First-principles data

| Formula | Functional | Remark | Result |
|---|---|---|---|
| crystalline Ti₃Nb on a-HfO₂, with 4.5 O/nm² at the interface | r²SCAN | a learned potential made the glass; this method failed its lab check | effective work function 3.786 eV |
| crystalline MoNbN₂ on a-ZrO₂ | r²SCAN | a learned potential made the glass; this method failed its lab check | effective work function 3.559 eV |
| crystalline Ti₃NbC₄ on a-ZrO₂ | r²SCAN | a learned potential made the glass; this method failed its lab check | effective work function 4.285 eV |
| crystalline Ti₃NbN₄ on a-HfO₂, with 4.5 O/nm² at the interface | r²SCAN | a learned potential made the glass; this method failed its lab check | effective work function 5.000 eV |
| Ni₃W on a-SiO₂ | r²SCAN | a learned potential made the glass | effective work function 4.273 eV; work function of the separated electrode 4.523 eV; W_sep (unrelaxed) 0.565 J/m2 |
| crystalline HfC on a-HfSiO₄, with 2 O/nm² at the interface | r²SCAN | a learned potential made the glass; this method failed its lab check | effective work function 5.350 eV |
| crystalline WC on amorphous Al2O3 | r²SCAN | a learned potential made the glass; this method failed its lab check | effective work function 4.012 eV |
| crystalline Be on a-ZrO₂ | r²SCAN | a learned potential made the glass; this method failed its lab check | effective work function 4.141 eV |
| AuMo on a-ZrO₂ | r²SCAN | a learned potential made the glass; this method failed a lab check: effective work function on HfO₂ | effective work function 4.370 eV |
| crystalline W₃Ni on a-ZrO₂, with 7 O/nm² at the interface | r²SCAN | a learned potential made the glass; this method failed its lab check | effective work function 4.549 eV |
| Ru₃W on a-SiO₂ | r²SCAN | a learned potential made the glass | effective work function 4.216 eV; work function of the separated electrode 4.357 eV; W_sep (unrelaxed) 1.061 J/m2 |
| Ru₃Pt on a-ZrO₂ | r²SCAN | a learned potential made the glass; this method failed a lab check: effective work function on HfO₂ | effective work function 4.642 eV |
| crystalline Ta₃HfC₄ on a-Al₂O₃, with 7 O/nm² at the interface | r²SCAN | a learned potential made the glass; this method failed its lab check | effective work function 4.228 eV |
| SrZr on amorphous ZrO2 | r²SCAN | a learned potential made the glass; this method failed a lab check: effective work function on HfO₂ | effective work function 3.569 eV |
| largely disordered Zr₃Ca on a-ZrO₂ | r²SCAN | a learned potential made the glass; this method failed its lab check | effective work function 3.648 eV |
| largely disordered AlNi on amorphous HfO2 with 2 O/nm² between them | r²SCAN | a learned potential made the glass; this method failed its lab check | effective work function 3.806 eV |
| In3W on amorphous Al2O3 | r²SCAN | a learned potential made the glass; this method failed a lab check: effective work function on HfO₂ | effective work function 4.040 eV |
| crystalline Ta₃ZrC₄ on a-HfO₂, with 7 O/nm² at the interface | r²SCAN | a learned potential made the glass; this method failed its lab check | effective work function 3.823 eV |
| crystalline IrNb on amorphous ZrO2 with 2 O/nm² between them | r²SCAN | a learned potential made the glass; this method failed its lab check | effective work function 4.120 eV |
| Pb3Pd on amorphous HfO2 | r²SCAN | a learned potential made the glass; this method failed a lab check: effective work function on HfO₂ | effective work function 4.233 eV |
| Ta3Mg on amorphous ZrO2 | r²SCAN | a learned potential made the glass; this method failed a lab check: effective work function on HfO₂ | effective work function 3.554 eV |
| MoRu on a-SiO₂ | r²SCAN | a learned potential made the glass | effective work function 4.101 eV; work function of the separated electrode 4.228 eV |
| LuTi on amorphous Al2O3 | r²SCAN | a learned potential made the glass; this method failed a lab check: effective work function on HfO₂ | effective work function 3.304 eV |
| Ta₃Fe on a-SiO₂ | r²SCAN | a learned potential made the glass | effective work function 3.977 eV; work function of the separated electrode 3.843 eV |